Calculated properties

formula  symmetry  case  functional  remark  computed band gap [eV]  expt.
Y₃AuAl₃Si₂  P-62m, hexagonal  (10-10) surface, 12.0 Å slab  mBEEF  -  0.00  -
MgNi₂In₄  R-3m, rhombohedral  (10-11) surface, 7.4 Å slab  HSE06 hybrid DFT  -  0.00  -
Hf₄Ta₄TeSe₃  I4mm, tetragonal  -  r2SCAN+SOC  -  0.00  -
BaBi2O6  P-31m  (11-20) surface, 8.4 Å film  r2SCAN meta-GGA  -  1.45  bulk BaBi2O6 (P-31m): optical gap 1.93 eV (diffuse reflectance)
Rh3Pd  P4/mmm  -  HISS  -  0.00  -
VSiO₃  C2/c, monoclinic  (001) surface, 5.0 Å slab  HSE06 hybrid DFT  not the ground state  1.84  -
Fe₂CoPt₃  P2/m, monoclinic  -  r2SCAN meta-GGA  -  0.00  -
FeRh₂Al₃  P4/mmm, tetragonal  (101) surface, 8.3 Å slab  DFT (PBEsol)  -  0.00  -